Simulation summary

GGA-PBEsol gives Sc2YAlN4 [P4mm] an average volume per atom of 11.5 Å^3/atom.
r2SCAN+rVV10 predicts that Br6Cu2W [R-3] has a lowest zone-center optical phonon frequency (negative if imaginary) of 46.67 cm-1.
TPSS predicts that Pb2PdPt2 [R-3m] (remark: doubtful: it includes the strain energy of another functional's geometry) has a formation energy of -0.05 eV/atom.
GGA-PBEsol predicts that HgNbRh2 [I4/mmm] (+2% (001) biaxial strain) has an average volume per atom of 15.9 Å^3/atom.